With r2SCAN, we obtain for TiGe$_2$ in P6$_2$22, No. 180 a density of 6.772 g/cm³, a mean distance to the nearest neighbour of 2.668 Å, a lattice constant a of 4.918 Å, a lattice constant c of 6.782 Å and a mean distance from the Ti site to its 10 nearest neighbours of 2.772 Å. As measured, TiGe2 (TiSi2 type, Fddd) has a density of 6.69 g/cm³ (X-ray).

With r2SCAN, we obtain for Pt$_2$ZnAl in P4/mmm, No. 123 a density of 14.08 g/cm³, a mean distance to the nearest neighbour of 2.676 Å, a lattice constant a of 3.999 Å, a lattice constant c of 3.558 Å and a mean distance from the Zn site to its 12 nearest neighbours of 2.727 Å.

Calculations on BaScZn$_2$Ge$_2$ in P$\bar{3}$m1, No. 164 with r2SCAN yield a density of 5.743 g/cm³, a mean distance to the nearest neighbour of 2.721 Å, a lattice constant a of 4.303 Å, a lattice constant c of 8.263 Å and a mean distance from the Sc site to its 12 nearest neighbours of 2.948 Å.

Calculations on LuGa$_2$AlO$_6$ in R$\bar{3}$, No. 148 with HSE06 yield a density of 6.752 g/cm³, a mean distance to the nearest neighbour of 1.938 Å, a lattice constant a of 5.212 Å, a lattice constant c of 13.72 Å and a mean distance from the Lu site to its 6 nearest neighbours of 2.210 Å.

With r2SCAN, we obtain for V$_2$NiPd$_5$ in I4/mmm, No. 139 (remark: doubtful) a density of 10.21 g/cm³, a mean distance to the nearest neighbour of 2.702 Å, a lattice constant a of 5.453 Å, a lattice constant c of 7.574 Å, a mean distance from Pd to its 12 nearest neighbours of 2.710 Å and a mean distance from Ni to its 12 nearest neighbours of 2.710 Å.

With r2SCAN, we obtain for Mg4Zn2GeO8 in I4/mmm a density of 4.757 g/cm³, a mean distance to the nearest neighbour of 2.013 Å, a lattice constant a of 5.963 Å, a lattice constant c of 8.415 Å, a mean distance from Mg to its 6 nearest neighbours of 2.113 Å and a mean distance from Zn to its 6 nearest neighbours of 2.113 Å.

Calculations on In$_4$AsSb$_3$ in R3m, No. 160 with r2SCAN yield a density of 5.570 g/cm³, a mean distance to the nearest neighbour of 2.763 Å, a lattice constant a of 4.560 Å, a lattice constant c of 44.67 Å and a mean distance from the As site to its 4 nearest neighbours of 2.720 Å.

With PBEsol, we obtain for Sr$_2$IrRuFe$_2$Pb$_4$ in C222, No. 21 a density of 10.15 g/cm³, a mean distance to the nearest neighbour of 2.802 Å, a lattice constant a of 5.990 Å, a lattice constant b of 12.86 Å, a lattice constant c of 5.988 Å and a mean distance from the Pb site to its 4 nearest neighbours of 2.664 Å.